First-principles data

Within DFT-r2SCAN, a neutral Pt vacancy (8-fold site) in BaPt4Al6 (P-6m2) (33-atom simulation cell) is found to have a mean outward shift of the defect site's first shell of neighbours of 0.114 Å and a largest shift of a host atom of 0.308 Å. The (001) surface of Co5Ni2 (C2/m) (16.2 Å film) was studied in vdW-DF2, where its work function equals 4.68 eV. Within DFT (LDA), the (010) surface of UFeSi (Pnma) (3.8 Å film) (remark: doubtful: it includes the strain energy of another functional's geometry) is found to have a surface energy of 1.81 J/m². The (100) surface of Y2PdGe2 (P4/mbm) (13.5 Å film) was studied in PET-MAD-S 1.6 (machine-learned potential), where its surface energy equals 1.33 J/m². Within DFT (LDA), BaCu2Sb2Se6 (P-1) is found to have a calculated smallest direct gap of 0.646 eV. EuCoO3 perovskite was studied in DFT-PBEsol, where its density of states within about 0.4 eV of the Fermi level equals 1.524 states/eV per atom, its spin polarisation near the Fermi level equals 75.44 % and its largest spin moment on one atom equals 6.146 μB. Within DFT-HSE06, Rh on the Co site (11-fold site) in CaCo6As4 (P-6m2) (1-in-18 replacement) (remark: doubtful: the cell isn't fully relaxed) is found to have a substitution energy of -1.41 eV. The (100) surface of Ca2Pt2Ge (Fdd2) (7.3 Å slab) was studied in MACE-MPA-0 (machine-learned potential), where its surface energy equals 1.00 J/m². Within r²SCAN+rVV10, Ge on the As site in ordered K2CuAs0.5Sb0.5 (Amm2) (1-in-4 replacement) is found to have a net spin moment of the cell of 1 μB and a largest spin moment on one atom of 0.170 μB. Within DFT-HSE06, SrV2P4O14 (P-1) (remark: doubtful) is found to have a calculated widest gap near the Fermi level of 3.222 eV. Within DFT-HSE06, Si on the Bi site (8-fold site) in RuBi2O6 (C2/m) (1-in-8 replacement) is found to have a density of states within about 0.4 eV of the Fermi level of 0.126 states/eV per atom. ordered KHfBr2.5Cl0.5 (Amm2) was studied in DFT-r2SCAN, where its energy of formation equals -1.54 eV per atom. A neutral Ta vacancy in MgTaPd6 (P4/mmm) (32-atom simulation cell) was studied in HISS, where its density of states within about 0.4 eV of the Fermi level equals 0.480 states/eV per atom. The (100) surface of MgAg2GeSe4 (I-4) (14.8 Å slab) was studied in optB86b-vdW, where its ionization potential equals 6.06 eV. Within r²SCAN+D3(BJ), Ge on the N site (site 1 of 4) in Sc6AlN7 (R-3m) (dopant: Ge, 4.76%) (remark: doubtful: the moment doesn't fit the electron count, so bands are partly filled on this k-mesh) is found to have a net spin moment of the cell of 0.739 μB and a largest spin moment on one atom of 0.216 μB. Cu on the Rh site in ScRh2CoC (P4/mmm) (1-in-12 replacement) was studied in DFT-PBEsol, where its density of states within about 0.4 eV of the Fermi level equals 0.449 states/eV per atom. Within DFT-HSE06, a neutral Ti vacancy in ordered MgHf0.5Ti0.5N2 (P2/m) (32-atom simulation cell) (remark: doubtful: the moment doesn't fit the electron count, so bands are partly filled on this k-mesh) is found to have a calculated widest gap near the Fermi level of 0.241 eV, a calculated gap between filled and empty levels of 0.000 eV, a net spin moment of the cell of 2.75 μB and a largest spin moment on one atom of 0.458 μB. Within HSE12, a (110) slab of SrSiAs2 (thickness t ≈ 10 Å (ordered-cell indices)) is found to have an ionization potential of 4.74 eV. A neutral Pd-on-Ir antisite defect in Y3Ir2Pd (Cmmm) (24-atom simulation cell) was studied in DFT (LDA), where its density of states within about 0.4 eV of the Fermi level equals 0.483 states/eV per atom. The (111) surface of dimagnesium carbide (Mg2C) (Fm-3m) (9.4 Å slab) was studied in DFT-HSE06, where its surface energy equals 0.95 J/m². Within DFT-r2SCAN, Se on the S site (site 1 of 4) in ordered In0.75Ga0.25S (P2/m) (1-in-16 replacement) is found to have a lattice constant a of 4.798 Å, a lattice constant b of 3.885 Å, a lattice constant c of 20.80 Å, a mean distance from the doped site to its 3 nearest neighbours of 2.649 Å and a change in volume per atom of 0.845 %. Within optPBE-vdW, the (0001) surface of Mg4Zn3 (P63/m) (6.9 Å film) is found to have a calculated band gap of 0.00 eV. Within DFT-r2SCAN, the (101) surface of AgCu2 (I4/mmm) (10.6 Å slab) is found to have a surface energy of 1.38 J/m². A neutral Sr-on-Ba antisite defect in ordered Ba0.5Sr0.5 (P6_3/mmc) (36-atom host supercell, Ba-rich regime) was studied in PET-OMAD-S (machine-learned potential), where its defect formation energy equals -0.03 eV.